Simulation summary

Within r²SCAN+rVV10, F₂ on an a-InGaZnO₄ surface with an OH density of 6.9 nm⁻² (coverage 0.86 per nm², reacted: split into F (on Ga and Zn) and F (on Ga), 1 F-F bond opened) (remark: one small patch, and a learned potential made the glass; the surface is metastable, as it has a lower form) is found to have a net Bader charge on the adsorbate's original atoms of -1.52 e and a vacuum level shift on adsorption of 0.44 eV.

An In atom (bonded to 5 O; 2.91 Å from the defect) at interstitial H (charge -1; as a hydroxyl; nearest metals In at 2.6 Å, Ga at 2.7 Å, In at 2.8 Å, In at 2.9 Å and In at 2.9 Å) in amorphous In-Ga-Zn-O (In:Ga:Zn = 2:2:1) was studied in DFT (r2SCAN) (remark: not checked against measurements; a learned potential made the glass; the structure isn't a minimum in HSE06; metals trap two of the electrons, and in HSE06 such forms are almost never as stable as charge +1; includes a lasting rearrangement of the glass; without the cell's charged background, about 0.2 eV higher per unit of positive charge; with the core hole its sign may differ), where its initial-state In 1s binding-energy shift (relative to its element's mean in the defect-free film) equals 0.18 eV and its initial-state In 1s binding-energy shift (relative to the same atom without the defect) equals 0.01 eV.

the gas-phase ion-pair formation e⁻ + TiEtCl3 → TiCl3⁻ + C2H5⁺ + e⁻ was studied in CCSD(T)//ωB97X-D3(BJ) (remark: not checked against measurements; some of this molecule's thresholds have a large triples correction), where its thermochemical threshold energy at 0 K equals 8.44 eV.

the dissociative attachment process e + MoFCl₂ → F + MoCl₂⁻ in the gas phase was studied in r²SCAN-D4//ωB97X-D3(BJ) (remark: not checked against measurements), where its thermochemical threshold energy at 0 K equals 2.96 eV.

Within optB88-vdW on rev-vdW-DF2 geometries, an ordered monolayer of the alkyne C14H26 (Ge-H* + R-C≡CH → Ge-CH=CHR*, R = dodecyl) on Ge(100)-(2×1), with one H on each dimer atom (3.13 molecules per nm², 1 per cell) (remark: not checked against measurements) is found to have a reaction energy per molecule (from the uncoated surface and the gas, negative if favourable) of -3.26 eV.

Within r²SCAN-D4/SMD//B3LYP-D4 with 12 explicit outer waters, the aqueous-phase reaction of [Au(H₂O)₂]⁺ with C₃H₃N₂⁻ giving [Au(C₃H₄N₂)(OH)] + H₂O (ligand, in any protonation state: imidazole) (remark: the same calculation in ωB97M-V/SMD missed its lab check; the method's mean absolute error on like measurements is 1.9 log units) is found to have a log10 of the binding constant at 25 °C of 20.2.

the gas-phase dissociative ionization e⁻ + SnMe2(OMe)2 → SnMe(OMe)2 + CH3⁺ + 2 e⁻ was studied in r²SCAN-D4//ωB97X-D3(BJ) (remark: not checked against measurements), where its thermochemical threshold energy at 0 K equals 12.70 eV.

Within DFT (PBEsol), the Σ43 (335)[1-10] symmetric tilt grain boundary in rock-salt MgO (remark: from thin grains and few k-points, so it can be tenths of an eV off; the two grains' band edges are offset, which narrows the gap) is found to have a highest occupied level relative to the bulk valence band maximum of 0.18 eV and a lowest empty level relative to the bulk conduction band minimum of -0.80 eV.

tetragonal (P42/nmc) HfO2 with La on 6.25% of the cation sites, Al on 6.25% of the cation sites and compensating vacancies on 3.12% of the O sites (stress-free, one quasi-random Hf28La2Al2O62 cell) was studied in r²SCAN+rVV10 (remark: the tetragonal cell is distorted, and is tetragonal only on average), where its effective coordination number of O equals 3.1 and its mean bond length of O equals 2.104 Å.

the dissociation of aqueous C₅H₁₀NO₂⁺ into H⁺ and C₅H₉NO₂ (ligand, in any protonation state: L-prolinate) was studied in PBE0-D3(BJ)/SMD//B3LYP-D4 with no outer waters and a literature proton hydration energy (remark: the same calculation in ωB97M-V/SMD missed its lab check; the method's mean absolute error on like measurements is 3.8 log units), where its pKa at 25 °C equals 2.7.

Within hybrid DFT (HSE06), C on As's site next to O on As's site in zinc-blende AlAs [F-43m] (in its lowest form at each charge) (remark: not checked against measurements) is found to have a lowest principal value of the elastic dipole (positive if it expands the crystal) (charge 0) of -28.0 eV, a middle principal value of the elastic dipole (positive if it expands the crystal) (charge 0) of -27.8 eV and a highest principal value of the elastic dipole (positive if it expands the crystal) (charge 0) of -12.7 eV.

vacant O site near the boundary between non-crystalline Al₂O₃ and non-crystalline InGa₃Zn₂O₈ (0.7 Å into the amorphous Al2O3 from interface 1, total charge 0, reaction: the O vacancy + H2 → 2 H on its cations) was studied in hybrid DFT (HSE06) (remark: one path at one site in one model; the reactants have a lower arrangement; not checked against measurements), where its forward barrier equals 0.37 eV and its reaction energy (final less initial state) equals -1.76 eV.

the gas-phase reaction Ru(chd)(CO)3 → Ru(CO)3 + chd (chd: 1,3-cyclohexadiene) was studied in a collision-limit estimate on CCSD(T)//PBE0-D3(BJ) (remark: not checked against measurements), where its log10 of an upper bound on the high-pressure rate constant in s⁻¹ (200 °C) equals -10.6, its log10 of an upper bound on the high-pressure rate constant in s⁻¹ (300 °C) equals -5.1 and its log10 of an upper bound on the high-pressure rate constant in s⁻¹ (400 °C) equals -1.3.

an isolated neutral Tl–Bi atom pair (lowest-energy state found, with respect to the isolated atoms) was studied in scalar-relativistic Hartree-Fock (remark: not checked against measurements; lacks spin-orbit coupling, which matters here), where its interaction energy (1.2 Å apart) equals 187.4 eV, its interaction energy (1.3 Å apart) equals 122.2 eV, its interaction energy (1.4 Å apart) equals 80.45 eV, its interaction energy (1.5 Å apart) equals 53.41 eV, its interaction energy (1.6 Å apart) equals 35.74 eV and its interaction energy (1.8 Å apart) equals 16.36 eV.

Within DFT (r2SCAN), wurtzite AlN with Ca on 8.33% of the cation sites and Si on 8.33% of the cation sites ((0001) film at +2% biaxial strain, one quasi-random Al40Ca4Si4N48 cell, lowest unconstrained path found for polarization reversal in 48 formula units) (remark: not checked against measurements) is found to have a switching barrier of 71.0 meV per formula unit.

Cu3Au-type HfIr₃ (r2SCAN-optimized geometry) was studied in hybrid DFT (HSE06), where its mean Fermi velocity equals 7.74 ×10⁵ m/s.